DFT results

When substitutional Pd on the Ti site (PdTi) in rutile TiO2 (charge state 0) is calculated with DFT-r2SCAN (remark: such values missed their lab check, which had only other elements), the Ti 2p core-electron binding energy shift ΔCEBE referenced to defect-free bulk (initial-state model, mean of 2 atoms at a distance of 3.0 Å from the defect centre) is -0.05 eV and the Ti 2p core-electron binding energy shift ΔCEBE referenced to defect-free bulk (initial-state model, mean of 2 atoms at a distance of 3.6 Å from the defect centre) is -0.06 eV.